{"formula": "an O vacancy with added H near the interface of amorphous La2O3 on amorphous SiO2", "case": "1.6 Å into the amorphous SiO2 from interface 1", "xc": "HSE06 hybrid DFT", "remark": "one site in one model; shallow levels aren't counted; the passivant doesn't stay bonded at the defect; the defect moves or rebonds away from this site; its depth differs with its charge", "equilibrium charge state for EF = E_VBM of a-La2O3 [e]": 3, "stable charge state at the CBM of amorphous La2O3 [e]": -1}